Calculated properties

PET-OMat-S+D3(BJ) (machine-learned potential) gives Hf2PtSe4TeS (Cm) (remark: doubtful: the cell and its end members may not have kept one structure) a Hf₂PtSe₄Te₂–Hf₂PtSe₄S₂ mixing energy (Cm endmembers as reference) of -23.59 meV/atom.